First-principles data

Calculations on LiAu2SbS4 [I-4] with PET-OMat-S (machine-learned potential) (remark: without LO-TO splitting) yield a highest Γ-point phonon frequency of 334 cm-1. Calculations on Sr2Cd3O5 [Immm] (in the unit cell of Sr2Zn3O5) with r2SCAN (remark: without LO-TO splitting) yield a highest Γ-point phonon frequency of 806 cm-1. With r2SCAN, we obtain for InGa2P3 [C222_1] (remark: without LO-TO splitting) a highest Γ-point phonon frequency of 379 cm-1. With PBEsol, we obtain for Sn3GeO8 [P-4m2] (biaxially strained by +2% in the (110) plane) (remark: without LO-TO splitting) a highest Γ-point phonon frequency of 753 cm-1. With PET-MAD-S 1.6 (machine-learned potential), we obtain for Al4NPAs2 [P-42m] (biaxially strained by -1% in the (001) plane) (remark: without LO-TO splitting) a highest Γ-point phonon frequency of 516 cm-1. Calculations on InGa3SbAs3 [Amm2] with PBEsol (remark: without LO-TO splitting) yield a highest Γ-point phonon frequency of 249 cm-1. Calculations on Co2AlGe2 [P-3m1] with HSE06 (remark: without LO-TO splitting) yield a highest Γ-point phonon frequency of 358 cm-1. With PBEsol, we obtain for Ga3AlN3As [P3m1] (remark: without LO-TO splitting) a highest Γ-point phonon frequency of 621 cm-1.